DFT results

rev-vdW-DF2 predicts that Ta3I4Cl3 (Pa-3) has a mass density of 6.65 g/cm^3.